Calculated properties

* amorphous phase of In-Ga-Zn-O with 3:1:2 cation stoichiometry, Zn atom (bonded to 4 O; 2.92 Å from the defect) at interstitial H (charge -1; as H on metal; nearest metals In at 1.8 Å, Zn at 2.0 Å, Ga at 2.7 Å, In at 2.8 Å and Zn at 2.9 Å): r2SCAN (remark: such values missed their lab check; a learned potential made the glass; usually not the lowest form at this charge; includes a lasting rearrangement of the glass; the sign means little, as η is near 1) quadrupole coupling C_Q of ⁶⁷Zn -21.4 MHz, field-gradient asymmetry η 0.91
* SiO<sub>2</sub> (amorphous, surface OH: 4.1 nm⁻²), gain peak (mostly the O-H stretch of hydrogen-bonded OH bonded to Si; the higher in wavenumber of 2 such) in the infrared difference spectrum (after less before, reacting groups only, field normal to the surface, 20 cm-1 line width) of the step O-H* + O-Hf(OH)3* → (O)2Hf(OH)2* + H2O (earlier: HfCl4 binds at O-H and loses Cl as HCl, then H2O replaces the grafted group's Cl with OH, releasing HCl (three times)), 1.5 nm² cell: r²SCAN+rVV10 (remark: not checked against measurements; one small patch, and a learned potential made the glass; the product may have lower forms) infrared intensity gained (per cell, as that of one line of the same height) 8.4 km/mol
* reaction Sc(acac)3* → Sc(acac)2* + acac* on Al/Sc-terminated Al3Sc(111) precovered with 1.5 acac per nm², 2.03 nm² cell, acac: acetylacetonate: RPBE//rev-vdW-DF2 (remark: the saddle has no imaginary mode on a rigid slab; DFT didn't follow the whole path) energy of the transition state relative to the gas-phase reactant 2.21 eV, energy of the transition state less that on the clean surface, both relative to the gas 1.26 eV
* amorphous SiO<sub>2</sub> with one OH group per six Si atoms (Si<sub>36</sub>O<sub>75</sub>H<sub>6</sub> model), reaction Si-OH + HBr → Si-Br + H2O of one molecule with one Si-OH bond, at one 1.61 Å bond picked as typical, with the attacked Si bonded to 4 O, and the leaving O to 1 H and 1 Si at an angle of 121° to the bond, with the molecule beside it, before it reacts: r²SCAN+rVV10 (remark: the glass is a bond-switching model) Bader charge of the attacked Si 3.25 e, Bader charge of the leaving O -1.47 e, Bader charge of the molecule's Br -0.14 e, Bader charge of the transferred H 0.17 e
* ferroelectric orthorhombic HfO<sub>2</sub>, tantalum–hydrogen defect pair (Ta<sub>Hf</sub>–H<sub>i</sub>), charge -1, spin 1/2, about C1 symmetry, nucleus: Hf with 7 O at 2.06 to 2.25 Å, 3.67 Å from the atom with the most spin: DD-PBE0 on HSE06 geometries (remark: the electron may be partly the host's own) net spin on the atom (in its Voronoi cell) 0.003 electrons
* α-Al<sub>2</sub>O<sub>3</sub> (R-3c, #167), chromium substituting for aluminum, charge -1, spin 2, about C1 symmetry, nucleus: Al with 6 O at 1.85 to 1.99 Å, 3.47 Å from the atom with the most spin: PBEsol on HSE06 geometries (remark: the isotropic part lacks core polarization) isotropic ²⁷Al hyperfine coupling a 3.94 MHz, axial ²⁷Al hyperfine coupling b (A∥ = a + 2b) 0.58 MHz
* Ti-alloyed polar Pca2₁ HfO<sub>2</sub> with Ti on 12.5% of cation sites, clamped to the polar phase's (111) plane at -2% biaxial strain, in its own lowest orientation, one quasi-random Hf28Ti4O64 cell: r²SCAN+rVV10 (remark: not checked against measurements) energy relative to the polar Pca21 film 0.0 meV per formula unit
* Zr<sub>2</sub>Al<sub>2</sub>O<sub>7</sub> in non-crystalline form, one Ne atom: transition-state theory on r²SCAN+rVV10 (remark: not checked against measurements; a learned potential made the glass; uncertain by an order of magnitude or more; a real film may be far more permeable; in some cells counted from a lower form of the glass) log10 of the permeability in mol/(m s Pa) (dilute gas, 25 °C, median over 5 cells) -62.7, log10 of the permeability in mol/(m s Pa) (dilute gas, 200 °C, median over 5 cells) -44.8, log10 of the permeability in mol/(m s Pa) (dilute gas, 400 °C, median over 5 cells) -35.7
* amorphous Ga-Zn mixed oxide with a molar Ga-to-Zn ratio of 1:2, Ga atom (with a share of the trapped electrons; neighbours O at 1.83, 1.85 and 1.88 Å; nearest metal Zn at 2.70 Å; 1.62 Å from the defect) at an O vacancy (charge 0; the missing O was bonded to 1 Ga and 2 Zn; nearest metals Zn at 1.6 Å, Zn at 1.6 Å, Ga at 1.6 Å, Zn at 3.3 Å and Zn at 3.4 Å): r2SCAN (remark: not checked against measurements; a learned potential made the glass; with the core hole its sign may differ) initial-state Ga 1s binding-energy shift (relative to its element's mean in the defect-free film) -0.11 eV, initial-state Ga 1s binding-energy shift (relative to the same atom without the defect) 0.66 eV
* polar orthorhombic (Pca21) HfO<sub>2</sub> with Ca on 6.25% of the cation sites and compensating vacancies on 3.12% of the O sites, (111) film at -2% biaxial strain, one quasi-random Hf30Ca2O62 cell, lowest unconstrained path found for polarization reversal in 32 formula units: LDA (remark: not checked against measurements) switching barrier 26.6 meV per formula unit
* aqueous conversion of [Ce(C2HO4)(H2O)8]³⁺ (capped square antiprismatic, singlet, ligand bound by 1 carboxyl O, protonated at carboxyl O) to [Ce(C2HO4)(H2O)7]³⁺ (capped square antiprismatic, singlet, ligand bound by 2 carboxyl O, protonated at carboxyl O), balanced by liquid water; ligand, in any protonation state: oxalate: PBE0-D3(BJ)/SMD//B3LYP-D4 with no outer waters (remark: not checked against measurements) standard Gibbs energy change at 25 °C -18.4 kJ/mol
* an As vacancy near the interface of pseudomorphic Al0.25Ga0.75As on GaAs(001), 9.2 Å into the GaAs from interface 1, at a site bonded to 4 Ga: HSE06 (remark: one site in one model) net spin moment (charge state 0) 1 μB, shortest distance across the vacancy, Ga-Ga (charge state 0) 2.90 Å, largest Hirshfeld spin of one atom, on Ga (charge state 0) 0.30 μB
* an As dangling bond (backed by two Ga) with O in place of the As near the interface of Al2O3 on As-terminated GaAs(001), 0.7 Å into the GaAs from interface 1, the upper As-terminated (001) face of GaAs against Al2O3: r2SCAN (remark: one site in one model; one charge is only metastable; the carrier is trapped on other atoms nearby; the same calculation in HSE06 missed its lab check) transition level above valence band of GaAs (+1/0) -0.26 eV
* SiH<sub>3</sub>N(CH<sub>3</sub>)<sub>2</sub>* → SiH<sub>2</sub>N(CH<sub>3</sub>)<sub>2</sub>* + H* on the Ni-terminated δ-Ni<sub>2</sub>Si(100) surface (b < a < c setting) with 13.4 Si/nm² preadsorbed, 1.05 nm² cell: harmonic transition-state theory on rev-vdW-DF2 (remark: this method missed its lab check on clean surfaces' barriers; the surface itself rearranges; may be too fast, as any rise to the separated fragments isn't counted) log10 of the forward rate constant in s⁻¹ (200 °C) 7.7, log10 of the forward rate constant in s⁻¹ (300 °C) 8.5, log10 of the forward rate constant in s⁻¹ (400 °C) 9.1, log10 of the reaction probability per collision from the gas (300 °C) -1.6
* gas-phase dissociation CoEt(CO)4 → Co(CO)4 + C2H5: r²SCAN-D4//ωB97X-D3(BJ) (remark: not checked against measurements; the double hybrid and the other functionals disagree) bond dissociation energy at 0 K 1.55 eV
* clean TiN(100), surface Ti atom (bonded to 5 N and H, and to B of the adsorbate; 0.1 Å below the adsorbate-free surface's top heavy atom) beside the adsorbed product of the step BH3 → BH2* + H*, coverage 0.86 per nm²: RPBE ΔSCF on r²SCAN+rVV10 geometries (remark: its lab check passed, but had no case like this; its calibration, in a metal, may not carry over; the product may have lower forms) core-level Ti 2p3/2 binding energy (from the Fermi level, calibrated to one measured line) 454.86 eV